First-principles data

rhombohedral HgMn3S2Se2 (R3m) was studied in DFT (PBEsol) (remark: not the ground state), where its formation energy equals -0.2 eV/atom. triclinic Hg3CdH4Br4 (P1) was studied in r2SCAN meta-GGA, where its formation energy equals -0.4 eV/atom. V2GeN (P63/mmc) was studied in MS-PBEl, where its formation energy equals -0.7 eV/atom. tetragonal GaRu2Y3 (P4/mmm) was studied in PET-OMat-S (machine-learned potential), where its formation energy equals -0.4 eV/atom.